First-principles data

crystal	symmetry	theory	formation energy [eV per atom]
Ag3B6O10I	R3m, no. 160	DFT-r2SCAN	-1.98
HgSeO2F	P2_1/c, no. 14	r2SCAN+rVV10	-0.94